compound  system  theory  remark  forward activation barrier starting from the adsorbed reactant [eV]  transition-state energy relative to the separated reactants [eV]  transition-state energy relative to the final state, E_TS − E_FS [eV]  overall barrier height, max(E_j − E_i) for state j after state i [eV]
amorphous SiO2 with 4.1 OH per nm²  etch step (*O)2SiF2 + H2O(g) → (*O)SiF2(OH) + *OH (H2O breaking the Si-O back bond), at a site where one Si atom starts bonded to F at 1.58, F at 1.58, O at 1.59, O at 1.61 Å, 1.45 nm² cell  ωB97M-V//r2SCAN+rVV10  r2SCAN+rVV10 missed its lab check on barriers; one patch of a glass that a learned potential made; one site of one small amorphous model; the reference surface relaxed to a lower form; the surface is metastable, as it has a lower form  1.15  0.75  0.95  1.15